Compound & Space group & System & Theory & Remark & Result \\
\hline
trigonal PtAg intermetallic & P-3m1, trigonal & - & PBEsol & - & density of states within about 0.2 eV of the Fermi energy 0.693 states/eV per atom; Fermi velocity averaged over the Fermi surface 5.205 10⁵ m/s \\
tetragonal Mg2La3In intermetallic & P4/mmm, tetragonal & - & HISS & - & density of states within about 0.2 eV of the Fermi energy 0.956 states/eV per atom \\
rhombohedral Ba2RhNi2 intermetallic & R-3m, rhombohedral & (10-10) slab, film thickness 3.7 Å & PBEsol+SOC & doubtful: a label or description may not fit the structure that was computed & density of states within about 0.2 eV of the Fermi energy 1.215 states/eV per atom; highest spin moment of any atom 0.399 μB \\
tetragonal Ta3Pt4 intermetallic & I4/mmm, tetragonal & (110) slab, film thickness 11.9 Å & r2SCAN & - & density of states within about 0.2 eV of the Fermi energy 0.489 states/eV per atom \\
cubic scandium iridium boride (Sc2Ir6B) & Fm-3m, cubic & (111) slab, film thickness 9.2 Å & r2SCAN & - & density of states within about 0.2 eV of the Fermi energy 0.825 states/eV per atom \\
tetragonal La5CS4 & I4/m, tetragonal & - & HSE06 & - & density of states within about 0.2 eV of the Fermi energy 0.359 states/eV per atom \\
ScAuSn & P63mc & (10-10) surface, 3.9 Å film & r2SCAN & - & density of states within about 0.2 eV of the Fermi energy 0.973 states/eV per atom \\
tetragonal LaAg3Al intermetallic & I4mm, tetragonal & - & r²SCAN+SOC & - & density of states within about 0.2 eV of the Fermi energy 0.738 states/eV per atom \\
Ba3FeSb2O6 & P-3m1 & (10-10) surface, 10.0 Å film & PBEsol & not the ground state & density of states within about 0.2 eV of the Fermi energy 0.321 states/eV per atom; degree of spin polarisation around EF -47.90 %; highest spin moment of any atom 3.372 μB \\
tetragonal Rh5CoAl4 intermetallic & P4/mmm, tetragonal & - & PBEsol & - & density of states within about 0.2 eV of the Fermi energy 0.566 states/eV per atom; degree of spin polarisation around EF -64.95 %; Voigt–Reuss–Hill shear modulus 107.1 GPa; polycrystalline Young's modulus (Hill) 276.0 GPa; elastic modulus C11 338.6 GPa; elastic modulus C12 146.4 GPa \\
tetragonal Hf5Bi4 intermetallic & I4/m, tetragonal & (001) slab, film thickness 7.6 Å & r2SCAN & - & density of states within about 0.2 eV of the Fermi energy 0.782 states/eV per atom \\
rhombohedral Ba2NiCu intermetallic & R3m, rhombohedral & - & r²SCAN+rVV10 & - & density of states within about 0.2 eV of the Fermi energy 0.977 states/eV per atom; Fermi velocity averaged over the Fermi surface 2.847 10⁵ m/s \\
monoclinic AgCu9 intermetallic & C2/m, monoclinic & (010) slab, film thickness 3.6 Å & HISS & - & density of states within about 0.2 eV of the Fermi energy 0.262 states/eV per atom \\
tetragonal Ca4Mg5Sc intermetallic & P4/mmm, tetragonal & (110) slab, film thickness 5.4 Å & r2SCAN & - & density of states within about 0.2 eV of the Fermi energy 1.001 states/eV per atom \\
tetragonal Au5AgZn4 intermetallic & P4/mmm, tetragonal & - & r²SCAN+SOC & - & density of states within about 0.2 eV of the Fermi energy 0.245 states/eV per atom \\
monoclinic In3AlN2As2 & Cm, monoclinic & - & r2SCAN & - & density of states within about 0.2 eV of the Fermi energy 0.120 states/eV per atom \\
monoclinic yttrium silver silicide (Y3Ag2Si4) & C2/m, monoclinic & (010) slab, film thickness 6.3 Å & LDA & - & density of states within about 0.2 eV of the Fermi energy 0.575 states/eV per atom \\
Ta4Mo3 & R3m & - & HSE06 & - & density of states within about 0.2 eV of the Fermi energy 0.711 states/eV per atom \\
Mg3In2Ga intermetallic & - & (010) thin film, film thickness ca. 14 Å, Miller indices {110} referred to the underlying tetragonal lattice & r2SCAN & doubtful & density of states within about 0.2 eV of the Fermi energy 0.382 states/eV per atom \\
SrAuGa2Sn & Imm2 & - & AM05 & - & density of states within about 0.2 eV of the Fermi energy 0.317 states/eV per atom \\
monoclinic hafnium niobium carbide (HfNb5C4) & C2/m, monoclinic & (100) slab, film thickness 6.6 Å & r2SCAN & doubtful & density of states within about 0.2 eV of the Fermi energy 0.866 states/eV per atom \\
lanthanum indium germanide (La3In2Ge) & - & (10-10) thin film, thickness t ≈ 9 Å (ordered-cell indices) & MS-PBEl & - & density of states within about 0.2 eV of the Fermi energy 0.955 states/eV per atom \\
rhombohedral RbAmO2F2(11-20) surface & R-3m, rhombohedral & film thickness 8.5 Å & PBEsol & doubtful & density of states within about 0.2 eV of the Fermi energy 0.885 states/eV per atom; degree of spin polarisation around EF 100 % \\
YFe4Ge2 & P42/mnm & (100) surface, 3.6 Å film & r2SCAN & - & density of states within about 0.2 eV of the Fermi energy 0.833 states/eV per atom; degree of spin polarisation around EF -31.77 %; highest spin moment of any atom 2.796 μB \\
monoclinic yttrium hafnium nitride (Y2Hf2N3) & C2/m, monoclinic & (001) slab, film thickness 10.9 Å & r2SCAN & - & density of states within about 0.2 eV of the Fermi energy 0.457 states/eV per atom \\
orthorhombic HfZr2Rh2NiAl3 & Amm2, orthorhombic & - & r2SCAN & - & density of states within about 0.2 eV of the Fermi energy 0.481 states/eV per atom \\
rhombohedral AuAg3In intermetallic & R3m, rhombohedral & (11-20) slab, film thickness 7.4 Å & HSE06 & - & density of states within about 0.2 eV of the Fermi energy 0.208 states/eV per atom \\
hexagonal Ag2PdSn intermetallic & P-6m2, hexagonal & - & LDA & - & density of states within about 0.2 eV of the Fermi energy 0.488 states/eV per atom; Fermi velocity averaged over the Fermi surface 7.173 10⁵ m/s \\
Y2Pt6Al intermetallic & - & (001) thin film, ~12 Å thick, indexed on the ordered crystal's axes, outermost Pt replaced by Au & r2SCAN & doubtful & density of states within about 0.2 eV of the Fermi energy 0.468 states/eV per atom \\
monoclinic Pd2Au intermetallic & C2/c, monoclinic & (001) slab, film thickness 4.6 Å & PBEsol & - & density of states within about 0.2 eV of the Fermi energy 1.772 states/eV per atom \\
tetragonal strontium lanthanum silicide (SrLaSi4) & I-4m2, tetragonal & - & HSE06 & - & density of states within about 0.2 eV of the Fermi energy 0.254 states/eV per atom \\
ScHfZn2 & Fm-3m & - & LDA (VWN) & - & density of states within about 0.2 eV of the Fermi energy 0.939 states/eV per atom; Fermi velocity averaged over the Fermi surface 2.482 10⁵ m/s \\